Calculated properties

clean Ru(0001) surface, tricarbonyl(trimethylenemethane)ruthenium adsorbed on a full inhibitor layer of diethyl sulfide (bound by Et2S → C2H5S* + C2H5*; 2.5 per nm²), less one molecule per cell,, 1.57 nm² surface unit cell; rev-vdW-DF2//r2SCAN+rVV10 (remark: not checked against measurements; the inhibitors move aside, over an unknown barrier); adsorption energy for molecular (undissociated) adsorption, negative if favorable -3.17 eV